1. rhombohedral Cs2BrClF12 (No. 148): r²SCAN formation energy referenced to the R-3 phases of CsClF6 and CsBrF6 0.433 meV per atom